DFT results

formula & space group & system & method & remark & result \\
\hline
dried a-SiO$_{2}$ with strained, exposed Si sites and 1.4 free OH/nm² & - & reaction O-H* + Ge2H6 → O-GeH2(GeH3)* + H2, surface cell area 1.45 nm² & ωB97M-V//r²SCAN+rVV10 & r2SCAN+rVV10 missed its lab check on barriers; one patch of a glass that a learned potential made; the slab has a lower form & activation barrier from the adsorbed state 2.17 eV; ΔE‡ relative to the separated reactants 1.58 eV \\
Ge(001)-(2×1) with all other surface sites capped by H & - & reaction H2Se(g) → SeH* + H* (dissociative adsorption) at the two atoms of one dimer (bare Ge and bare Ge), 2.56 nm² supercell & rev-vdW-DF2//r²SCAN+rVV10 & not checked against measurements & reactant adsorption energy (negative if bound) -0.65 eV; reaction energy from separated reactants to product -1.69 eV \\
the aqueous cleavage of the Si-Si bond of SiH(NH2)2-SiH3 (a cluster model of silicon-rich nitride) by OH⁻ & - & 3 further explicit waters, etchant at 1 mol/L, associative path & ωB97M-V/SMD//B3LYP-D4 & this method missed its lab check & E$_{el}$(product complex) − E$_{el}$(separated reactants) -162.8 kJ/mol \\
Ir(111) slab with a p(2×2) array of O adatoms in threefold fcc positions (¼ monolayer) & - & O atom (bonded to H and C, and to Ir of the surface; donating an H bond to O) of intact adsorbed EtOH, adsorption density 0.98 nm⁻² & RPBE ΔSCF on r²SCAN+rVV10 geometries & - & E$_{B}$(O 1s) (E$_{F}$ = 0, calibrated to one experimental line) 532.72 eV \\
one Mo adatom on the Cu(100) surface biaxially compressed by 1.5% & - & - & r²SCAN+rVV10 & not checked against measurements & adatom migration barrier for hopping in the most favourable direction 0.398 eV \\
Mo impurity in the Σ7 (0001) twist GB of hcp Ru & - & 1 solute atom per 1.33 nm² & RPBE & only its sign in r2SCAN was checked against measurements & Rice-Wang change in work of separation per solute atom, solute at its most stable site on either fracture surface (negative if embrittling) -0.23 eV \\
gas-phase dissociative ionization e⁻ + GeMe(vinyl) → Ge(vinyl) + CH3⁺ + 2 e⁻ & - & - & r²SCAN-D4//ωB97X-D3(BJ) & not checked against measurements & 0 K thermochemical limit for the reaction 12.70 eV \\
Al$_{2}$Lu & Fd$\bar{3}$m & Al-on-Lu antisite (Al$_{Lu}$) & LAK + defect scattering theory & not checked against measurements & dρ_0/dc (c → 0) 19.8 μΩ cm per at.% \\